DFT results

LDA run on MoTaSSe₃ [P3m1, no. 156], neutral hydrogen interstitial (Hᵢ), 24-atom supercell, elemental reference states (remark: doubtful: it includes the strain energy of another functional's geometry) finished: formation energy = -0.98 eV
r2SCAN run on ScBe₅ [P6/mmm, no. 191] finished: lattice constant a = 4.538 Å, lattice constant c = 3.513 Å; vs experiment: a = 4.55, c = 3.5 Å (CaCu5 type)
PBE run on Pb₂TeSe [P4/mmm, no. 123] finished: density = 7.832 g/cm³, mean distance to the nearest neighbour = 3.205 Å, mean distance from Se to its 6 nearest neighbours = 3.205 Å, mean distance from Te to its 6 nearest neighbours = 3.205 Å
PBE+D3(BJ) run on Mg₂Au₃ (0001) [P3̄m1, no. 164], film thickness 5.6 Å (remark: doubtful: it includes the strain energy of another functional's geometry) finished: surface energy = 1.00 J/m2
r2SCAN run on Nb2Mo3 [I4/mmm], (110) surface, 6.7 Å film finished: density of states within about 0.2 eV of the Fermi level = 1.039 states/eV per atom
r2SCAN run on iridium dioxide (1 1 0) [Pa3̄, no. 205], film thickness 6.9 Å finished: density of states within about 0.2 eV of the Fermi level = 0.600 states/eV per atom
PBEsol run on MoRuGe2 [P21], (100) surface, 4.9 Å film finished: work function = 4.40 eV
PBEsol+D3(BJ) run on rutile stannic oxide (0 0 1), film thickness 8.0 Å finished: ionization energy = 6.46 eV; vs experiment: SnO2 (P42/mnm): ionisation energy = 7.9 eV (valence band maximum relative to vacuum)